Computed values

## Y3Ir2PdIn3 (P-62m)
r2SCAN results
average QTAIM atomic volume of Y: 15.3 Å3
average QTAIM atomic volume of Ir: 29.1 Å3
average QTAIM atomic volume of Pd: 22.6 Å3
average QTAIM atomic volume of In: 21.7 Å3

## Ca2LaBiO6 (No. 14)
HSE06 results
calculated minimum direct energy gap: 3.94 eV
calculated E_g (with SOC): 3.60 eV
calculated spin-orbit-corrected direct band-gap energy: 3.97 eV

## FePdAgAu (No. 99)
r2SCAN results
enthalpy of formation: -0.05 eV/atom

## Ca2Au3Zn5 (No. 115)
r2SCAN results
reflectance at a wavelength of 450 nm: 62 %
reflectance at a wavelength of 550 nm: 76 %
reflectance at a wavelength of 633 nm: 73 %
reflectance at a wavelength of 650 nm: 71 %

## Ba2Zn3GaSn4 (No. 115)
r2SCAN results
Fermi-level DOS including spin-orbit effects: 0.26 per eV per atom

## chromium(III) nitride (No. 109)
r2SCAN results
remark: With all its spins parallel, the crystal lies 47 meV per spin above this order in r2SCAN, which is far less than in the model. So its spins don't follow the model, and none of these values can be relied on
⟨μ_spin(Cr)⟩ including induced moments: 1.36 Bohr magnetons

## Y3AgGeS7 (No. 173)
HSE06 results
calculated minimum direct energy gap: 2.94 eV
calculated E_g (with SOC): 2.94 eV

## LaPt5Si3 (No. 63)
r2SCAN results
average interband ε₂ between 800 and 2500 nm: 28

## Yb2Pd2In (No. 127)
r2SCAN results
wavelength of the reflectance dip: 410 nm
dip reflectance: 44 %

## Rb3ICl2 (P-3m1)
r²SCAN+rVV10 results
m_e*: 0.41 m0

## PrCuSn2 (No. 63), 119Sn Mössbauer parameters
r2SCAN results
average isomer shift relative to CaSnO3 or SnO2: 1.87 mm/s

## CaRuSb2 (No. 129)
r2SCAN results
calculated E_g (with SOC): 0.00 eV

## BaAu2GaGe (No. 119)
r2SCAN results
B_0: 66 GPa

## Ac2MgCrO6 (No. 14)
r²SCAN+U results
Cr NQCC (absolute value): 33.3 MHz
highest ν_NQR(Cr): 16.7 MHz
principal component of the electric field gradient at the actinium site: -4.25 ×10²¹ V/m²
asymmetry parameter η of the Ac EFG tensor: 0.74

## CsKNp2O7 (No. 123)
r2SCAN results
volume: 17.5 A^3/atom

## C10H12O3 (No. 2)
r²SCAN+rVV10 results
average QTAIM atomic volume of C: 9.3 Å3
average QTAIM atomic volume of H: 6.2 Å3
average QTAIM atomic volume of O: 15.6 Å3